Calculated properties

Task: estimate the MACE-MPA-0 (machine-learned potential) result for O substituting for N (next to 3 Al and 1 In) in ScInAl2N4 in Pm (1 in 16).
Answer: substitution energy -2.22 eV

Task: estimate the DFT-PBE result for a neutral Cd vacancy (site 2 of 8) in monoclinic ordered CdS0.5Se0.5 in Pm (periodic cell with 32 atoms).
Answer: mean outward shift of the defect site's first shell of neighbours 0.007 Å and largest shift of a host atom 0.098 Å

Q: What does DFT-PBEsol give for a neutral Al vacancy in a sheet of AlCl3 (periodic cell with 32 atoms)?
A: The net spin moment of the cell is 1 μB and the largest spin moment on one atom is 0.375 μB.

Task: estimate the DFT-PBE result for C at the B position in tetragonal Co2B in I4/mcm (25% C doping).
Answer: lattice constant a 4.910 Å, lattice constant c 4.294 Å, mean distance from the doped site to its 10 nearest neighbours 2.106 Å and change in volume per atom -0.658 %

Q: What does DFT-PBE give for a (10-10) slab of trigonal TaW2 in P-3m1 (15.8 Å thick layer)?
A: The work function is 4.16 eV.

Task: estimate the DFT-PBE result for tetragonal NiCuZn2 in P4/mmm.
Answer: calculated band gap 0.00 eV

Q: What does PBE+D3(BJ) give for triclinic SnGeSi8C10 in P1 (remark: doubtful: it includes the strain energy of another functional's geometry)?
A: The energy of mixing from SnSi4C5 and GeSi4C5 in the Cm structure is 4.840 meV/atom.

Q: What does DFT-r2SCAN give for monoclinic Pd2Au3Ag in C2/m?
A: The density of states within about 0.2 eV of the Fermi level is 0.314 states/eV per atom.

Q: What does DFT-PBEsol give for Sb at the Te position (next to 1 Ti and 2 V) in a sheet of TiVTe4 (1-in-24 replacement)?
A: The density of states within about 0.4 eV of the Fermi level is 0.665 states/eV per atom, the spin polarisation near the Fermi level is 23.13 % and the largest spin moment on one atom is 1.202 μB.

Task: estimate the DFT-PBE result for a (11-20) slab of AlB2-type TiB2 in P6/mmm (9.1 Å thick layer).
Answer: density of states within about 0.2 eV of the Fermi level 0.458 states/eV per atom

Q: What does DFT-PBEsol give for a (010) slab of orthorhombic YScInN3 in Imm2 (7.0 Å thick layer)?
A: The electron affinity is 2.77 eV.

Task: estimate the RPBE result for a neutral Pb vacancy in PbGe in F-43m (32-atom cell, Pb-rich) (remark: doubtful: it includes the strain energy of another functional's geometry).
Answer: formation energy 0.91 eV

Task: estimate the DFT-PBE result for a (100) slab of tetragonal CdZn2S3 in I-4m2 (3.9 Å thick layer).
Answer: ionization potential 5.96 eV

In experiments on WN (P-6m2), the formation enthalpy is -24.5 kJ/mol, or -0.127 eV/atom (δ, WC-type, 298 K).
Q: What does SCAN give for hexagonal WN in P-6m2 (remark: doubtful: it includes the strain energy of another functional's geometry)?
A: The formation energy is -0.04 eV per atom.

Task: estimate the SevenNet-l3i5 (machine-learned potential) result for the (0001) surface of geikielite (MgTiO3) in R-3 (18.7 Å film).
Answer: surface energy 1.58 J/m²

Q: What does DFT-PBEsol give for the (11-20) surface of TaNbCN in R3m (7.8 Å film)?
A: The density of states within about 0.2 eV of the Fermi level is 0.419 states/eV per atom.